Computed values

Calculations on LiScHf2Ge2 (P-4m2) with DFT (PBE) yield a magnetic moment per atom of 0.0 μB per atom.